| Formula | System | Theory | Remark | Transition level above valence band of amorphous InGaZnO4 (+6/+5) [eV] |
|---|---|---|---|---|
| an O vacancy with added S near the interface of amorphous SiO2 on amorphous InGaZnO4 | 6.4 Å into the amorphous InGaZnO4 from interface 1 | HISS | one site in one model; one charge is only metastable; the glass itself may hold the carrier; the passivant doesn't stay bonded at the defect; includes a wider rearrangement of the stack; an unsure charge correction; the same calculation in HSE06 missed its lab check | 3.94 |